Calculated properties

GW (G₀W₀@PBE) gives GaAl3As2P2 [Pm] a calculated band gap of 1.95 eV. LDA gives a 2D sheet of delta-GaSe [P6_3mc] (1 layer) an electron affinity (EA) of 3.86 eV. Experiment gives GaSe (phase not stated) an electron affinity of 3.35 eV. PBEsol gives La4CuZn intermetallic [P4/mmm] a K0 of 28 GPa. HISS gives a (001)-oriented surface of ZrIr intermetallic [Cmcm] (6.5 Å film) a WF of 4.33 eV. HLE17 predicts that phosphorus at the tellurium position (P_Te) in Na3TeH [P6_3/mmc] (1 in 6) has a net spin magnetisation per cell of 1 μB and a maximum spin magnetic moment on a single atom of 0.384 μB. BEEF-vdW predicts that a neutral gallium-site vacancy (V_Ga) in CaNi2Ga2 intermetallic [I4/mmm] (25-atom cell, from the pure elements) (remark: doubtful: it includes the strain energy of another functional's geometry) has a ΔEf of 1.51 eV. PBEsol gives La2AsTe(110) surface [P4/mmm] (9.4 Å film) (remark: doubtful) a mean density of states in a window of roughly ±0.2 eV centred on EF of 0.346 states/eV per atom. HSE12 predicts that a (11-20)-oriented surface of potassium lithium thallium antimonide (KLiTlSb) [R3m] (9.4 Å film) has a calculated band gap of 1.02 eV.